Simulation summary

NbPt3 (I4/mmm), -1.2% biaxial strain in the (001) plane by DFT (LDA) => computed E_g 0.00 eV
In2Ga4AlP7 (R3m), at 3 GPa by DFT-HSE06 => computed E_g 1.97 eV